LDA predicts that CsRb3Na4Se2Te2 [I4mm] has a V/N of 32.2 Å3/atom.